DFT results

We ran PBEsol on HSE06 geometries on Au on Si's site next to interstitial F in diamond cubic Si (space group Fd-3m) (charge 0, spin 1, about Cs symmetry, nucleus: Si with 4 Si at 2.34 to 2.36 Å, 3.74 Å from the atom with the most spin) (remark: the ground state is unsure; the isotropic part lacks core polarization) and found that its ²⁹Si isotropic hyperfine coupling constant is -14.4 MHz and its axial component b of the ²⁹Si hyperfine tensor (A∥ = a + 2b) is -2.46 MHz.

We ran r²SCAN on HSE06 geometries on boron incorporated on the carbon sublattice in 4H-silicon carbide (4H polytype, charge +1, spin 1, on the quasi-cubic site of C, about Cs symmetry, nucleus: Si with 4 C at 1.88 to 1.90 Å, 3.21 Å from the atom with the most spin) (remark: the ground state is unsure; the isotropic part lacks core polarization) and found that its ²⁹Si isotropic hyperfine coupling constant is 4.47 MHz and its axial component b of the ²⁹Si hyperfine tensor (A∥ = a + 2b) is 0.55 MHz.